Calculated properties

Formula; Symmetry; Case; Functional; Remark; Result; experimental value
SrSnSe2(11-20) surface; R-3m; slab thickness = 8.8 Å; DFT (PBEsol); -; electron affinity 2.61 eV; -
alpha-ZrSi(010) surface; -; slab thickness = 7.6 Å; r2SCAN meta-GGA; -; N(E) within ~0.2 eV of E_F 0.417 states/eV per atom; -
Si3C; Imm2; neutral H interstitial (H_i), supercell of 40 atoms, under silicon-rich conditions; r2SCAN meta-GGA; -; defect formation energy 0.90 eV; -
ordered Sn0.5Ge0.5Se2; C2/m; -; MACE-MPA-0+D3(BJ) (machine-learned potential); -; "polycrystalline shear modulus in the Voigt-Reuss-Hill approximation 15.97 GPa; VRH Young's modulus 40.41 GPa; Poisson's ratio (Hill) 0.265"; -
As; Cmce; sheet, 5 layers; r2SCAN+D4; -; theoretical VBM–CBM gap 0.24 eV; bulk As (black arsenic, Cmce): band gap 0.3 eV (direct, bulk)
ordered In0.8Al0.2P; R3m; substitutional Zn impurity at the In site (Zn_In) (site 2 of 4), doped with 8.33% zinc; DFT (PBE); -; "lattice parameter a 4.123 Å; length of lattice vector c 50.47 Å; average nearest-neighbor distance at the 4-coordinate dopant site 2.399 Å; change in average atomic volume -1.914 %"; -
PbSi7; R3m; (11-20) surface, 9.9 Å film; DFT-LDA; doubtful: it includes the strain energy of another functional's geometry; surface energy 1.20 J/m2; -
ZrTiSe2Te2; Pm; -; optB88-vdW; doubtful: it includes the strain energy of another functional's geometry; formation enthalpy -1.02 eV atom⁻¹; -
ordered AlAs0.5P0.5(11-20) surface; P3m1; slab thickness = 5.9 Å; DFT-LDA; -; electron affinity 4.60 eV; -
LiO4Br; -; substitutional Cl impurity at the Br site (Cl_Br) in a sheet, 1 of 4 replaced; DFT (PBEsol); -; ionization potential 8.18 eV; -
AuCd-type MoPt(100) surface; -; slab thickness = 11.2 Å; PBE+SOC; -; N(E) within ~0.2 eV of E_F 0.997 states/eV per atom; -
ordered Cd0.5Zn0.5O(11-20) surface; R3m; slab thickness = 10.0 Å; PBE+D3; doubtful: it includes the strain energy of another functional's geometry; surface energy 0.91 J/m2; -
Mo2SSeTe2; P3m1; Fe substituting for Mo (next to 6 Te), 1 in 8; vdW-DF-C09; doubtful: it includes the strain energy of another functional's geometry; ΔE_sub 1.61 eV; -
ordered W0.5Mo0.5S0.5Te1.5; C2/m; -; HSE06 hybrid DFT; -; theoretical minimum direct band gap 1.386 eV; -
Pt3NiSi4; Pm; substitutional Al impurity at the Si site (Al_Si) (next to 2 Ni and 4 Pt), 1 of 16 replaced; DFT (PBEsol); -; ΔE_sub -0.58 eV; -
ordered NbAs0.375P0.625; Cm; neutral As interstitial (As_i), 32-atom supercell, referenced to the pure elements; PET-MAD-S 1.6 (machine-learned potential); -; defect formation energy 3.85 eV; -